Computed values

We ran DD-RSH-CAM on a selenium vacancy in AgBi₂ClSe₃ (space group P2₁/m) (2e Wyckoff site, (x, y, z) = (0.69, 0.25, 0.59)) (remark: further charges may be stable) and found that its (2+/0) CTL above the VBM is 0.77 eV and its (2+/0) CTL below the CBM is 0.40 eV.
When a substitutional magnesium impurity at the copper site in CuGaSeTe (space group Cc) is calculated with HSE, the (+/0) CTL above the VBM is 1.36 eV and the (+/0) CTL below the CBM is 0.00 eV.
When a substitutional iodine impurity at the tellurium site in cadmium(II) telluride is calculated with r2SCAN+rVV10 with HSE06 band edges, the (+/0) CTL above the VBM is 1.56 eV and the (+/0) CTL below the CBM is 0.01 eV. Experiment gives CdTe (F-43m) a defect level below the conduction band of 14.8 meV (for I, donor, Te site, Hall effect) and a defect level below the conduction band of 14 meV, or 0.014 eV (for I, donor, Te site, photoluminescence).
When an oxygen vacancy in Ge₃O₉Sb₂ (space group P6₃/m) (6h position, fractional coordinates 0.26, 0.19, 0.25) is calculated with r2SCAN+rVV10 with HSE06 band edges (remark: From another starting structure this defect rearranged the whole cell, so a lower form exists, its energies are upper limits, and its levels may be wrong), the (0/-) CTL above the VBM is 3.45 eV, the (0/-) CTL below the CBM is 1.02 eV, the (-/2-) CTL above the VBM is 3.74 eV and the (-/2-) CTL below the CBM is 0.73 eV.
We ran r2SCAN with HSE06 band edges on a substitutional silicon impurity at the boron site in silver(I) orthoborate (space group R3̄c) and found that its (+/-) CTL above the VBM is 1.63 eV and its (+/-) CTL below the CBM is 0.58 eV.
When hydrogen in an interstitial position in wurtzite carborundum is calculated with HSE, the (+/-) CTL above the VBM is 1.75 eV and the (+/-) CTL below the CBM is 1.41 eV.
We ran HSE on hydrogen in an interstitial position in alphaII-oxovanadium(V) phosphate (remark: further charges may be stable) and found that its (+/0) CTL above the VBM is 1.92 eV and its (+/0) CTL below the CBM is 1.18 eV.
When a substitutional beryllium impurity at the gallium site adjacent to a substitutional iron impurity at the gallium site in gallium mononitride is calculated with r²SCAN, the (+/0) CTL above the VBM is 0.11 eV, the (0/-) CTL above the VBM is 0.48 eV and the (-/2-) CTL above the VBM is 2.92 eV.